Computed values

Task: estimate the PBEsol+D3 result for Cu_{Se}⁰ (3-fold site) in SrLaCuSe3 (space group P-1, No. 2) (36-atom supercell).
Answer: theoretical widest band gap in the vicinity of the Fermi level 0.867 eV and theoretical HOMO-LUMO gap 0.000 eV

Task: estimate the DFT-HSE06 result for Nb substituting for In in chalcopyrite AgInS2 (space group I-42d) (1 in 10).
Answer: theoretical widest band gap in the vicinity of the Fermi level 0.806 eV, theoretical HOMO-LUMO gap 0.497 eV, M_tot per cell 2 μB and maximum local spin moment 1.237 μB
Measurements on undoped AgInS2 (chalcopyrite, I-42d) find a band gap of 1.9 eV (direct, at unspecified low temperature, electroreflectance).

Q: What does DFT-HSE06 give for Ta_{Cr} in chromium(V) fluoride (space group Pbcm, No. 57) (substitution level 1/4) (remark: doubtful)?
A: The theoretical widest band gap in the vicinity of the Fermi level is 2.851 eV.

Task: estimate the DFT-r2SCAN result for Mg2InPN4 (space group Pmn2_1, No. 31).
Answer: theoretical widest band gap in the vicinity of the Fermi level 2.356 eV and theoretical HOMO-LUMO gap 2.356 eV

Q: What does DFT-HSE06 give for In substituting for Pb (5-fold site) in Pb3CdS4 (space group Imm2) (1 in 9) (remark: doubtful: the moment doesn't fit the electron count, so bands are partly filled on this k-mesh)?
A: The theoretical widest band gap in the vicinity of the Fermi level is 0.784 eV, the theoretical HOMO-LUMO gap is 0.000 eV, the M_tot per cell is 0.750 μB and the maximum local spin moment is 0.159 μB.

Task: estimate the DSH result for Pb2Cd2S3Te (space group Pm).
Answer: theoretical widest band gap in the vicinity of the Fermi level 1.998 eV and theoretical HOMO-LUMO gap 1.998 eV

Q: What does DFT-HSE06 give for Si5C3 (space group I-42m, No. 121)?
A: The theoretical widest band gap in the vicinity of the Fermi level is 0.865 eV and the theoretical HOMO-LUMO gap is 0.865 eV.

Task: estimate the DFT-HSE06 result for C_{O} (4-fold site) in M'-type gadolinium orthotantalate (substitution level 1/16).
Answer: theoretical widest band gap in the vicinity of the Fermi level 3.332 eV, theoretical HOMO-LUMO gap 3.332 eV, M_tot per cell 28 μB and maximum local spin moment 6.941 μB

Q: What does optB88-vdW give for F_{i}⁰ in Bi2Sb2SeTe5 (space group C2/m, No. 12) (30-atom supercell)?
A: The theoretical widest band gap in the vicinity of the Fermi level is 0.239 eV and the theoretical HOMO-LUMO gap is 0.000 eV.

Q: What does r2SCAN0 give for V_{Te}⁰ in CdZn2S2Te (space group P3m1, No. 156) (24-atom supercell)?
A: The theoretical widest band gap in the vicinity of the Fermi level is 2.367 eV and the theoretical HOMO-LUMO gap is 2.367 eV.

Q: What does HSEsol give for triclinic CaGe2O5?
A: The theoretical widest band gap in the vicinity of the Fermi level is 4.538 eV and the theoretical HOMO-LUMO gap is 4.538 eV.

Task: estimate the HISS result for a neutral S interstitial in Y2CS (space group R-3m) (28-atom cell).
Answer: theoretical widest band gap in the vicinity of the Fermi level 1.030 eV and theoretical HOMO-LUMO gap 1.030 eV

Task: estimate the HSEsol result for Ga_{Hf}⁰ in RbGaHf2O6 (space group P4/mmm, No. 123) (30-atom supercell).
Answer: theoretical widest band gap in the vicinity of the Fermi level 2.302 eV, theoretical HOMO-LUMO gap 0.319 eV, M_tot per cell 1 μB and maximum local spin moment 0.358 μB

Task: estimate the DFT-PBEsol result for In_{Sn} in barium metastannate (space group Imma, No. 74) (substitution level 1/6).
Answer: theoretical widest band gap in the vicinity of the Fermi level 1.344 eV and theoretical HOMO-LUMO gap 0.000 eV
In the lab, undoped BaSnO3 (perovskite, Pm-3m) shows a band gap of 3.1 eV.

Q: What does DFT-PBEsol give for V_{Mg}⁰ in SrMg2H6 (space group P4/mmm, No. 123) (72-atom supercell) (remark: doubtful: the moment doesn't fit the electron count, so bands are partly filled on this k-mesh)?
A: The theoretical widest band gap in the vicinity of the Fermi level is 2.264 eV and the theoretical HOMO-LUMO gap is 0.000 eV.

Q: What does DFT-HSE06 give for As_{Te} (next to 1 Au and 2 Sb) in BaAuSbTe3 (space group P2_1/m, No. 11) (substitution level 1/12)?
A: The theoretical widest band gap in the vicinity of the Fermi level is 0.379 eV and the theoretical HOMO-LUMO gap is 0.000 eV.

Q: What does DD-r2SCANH give for V_{F}⁰ (site 3 of 3) in Cs3CuF6 (space group P-1, No. 2) (30-atom supercell) (remark: doubtful)?
A: The theoretical widest band gap in the vicinity of the Fermi level is 5.251 eV.

Q: What does DFT-HSE06 give for S_{P} in GaAl2PSb2 (space group Cm, No. 8) (substitution level 1/6)?
A: The theoretical widest band gap in the vicinity of the Fermi level is 1.175 eV and the theoretical HOMO-LUMO gap is 0.000 eV.

Q: What does PBEsol+D3(BJ) give for oxide argyrodite Li6PO5Br?
A: The theoretical widest band gap in the vicinity of the Fermi level is 5.466 eV and the theoretical HOMO-LUMO gap is 5.466 eV.

Q: What does DFT-HSE06 give for Cu_{Zn} in ZnIn3AsTe4 (space group P1, No. 1) (substitution level 1/4) (remark: doubtful: the k-mesh, or the interpolation on it, may be too coarse)?
A: The theoretical widest band gap in the vicinity of the Fermi level is 1.292 eV.

Task: estimate the DFT-PBEsol result for Se_{As} in Al4P2AsSb (space group Amm2, No. 38) (substitution level 1/6).
Answer: theoretical widest band gap in the vicinity of the Fermi level 0.241 eV and theoretical HOMO-LUMO gap 0.000 eV

Q: What does DFT-HSE06 give for P_{Te} in CsTe (space group Pbam, No. 55) (substitution level 1/16)?
A: The theoretical widest band gap in the vicinity of the Fermi level is 1.065 eV, the theoretical HOMO-LUMO gap is 1.065 eV, the M_tot per cell is 1 μB and the maximum local spin moment is 0.425 μB.

Q: What does DFT-HSE06 give for Na2UTeO7 (space group Ama2)?
A: The theoretical widest band gap in the vicinity of the Fermi level is 3.847 eV and the theoretical HOMO-LUMO gap is 3.847 eV.

Q: What does HSEsol give for Ga4NAs2Sb (space group I-4)?
A: The theoretical widest band gap in the vicinity of the Fermi level is 0.329 eV and the theoretical HOMO-LUMO gap is 0.329 eV.